First-principles data

SOGGA gives a neutral native phosphorus interstitial in Ca3BPO3 (P6_3/mmc) (48-atom cell) a net spin moment of the cell of 1 μB and a largest spin moment on one atom of 0.152 μB.

r2SCAN predicts that germanium-site gold in tetragonal germanium(IV) oxide (1 in 16) has a net spin moment of the cell of 1 μB and a largest spin moment on one atom of 0.445 μB.